Calculated properties

Crystal, Symmetry, Case, Method, Result
Zr3AlC, "P4/mbm, No. 127", spin-orbit: if heavy, DFT (r2SCAN), "electrical resistivity of a square nanowire 8 nm wide at room temperature (r2SCAN, with any SOC correction) 65.0 μΩ-cm"
β-GaAlO3, -, -, r2SCANh, V/N 9.8 A^3/atom
Y6CoBi2, "P-62m, No. 189", -, DFT (r2SCAN), max. atomic moment 1.34 μ_B; J_s 0.16 T; magnitude of the spin polarisation P at the Fermi energy 35 %; magnetic energy difference ΔE = E_other − E_FM (lowest-energy other order) 21 meV per magnetic atom
BeCdSn2P4, "I-4, No. 82", -, r2SCAN+rVV10, ΔE_f -0.21 eV per atom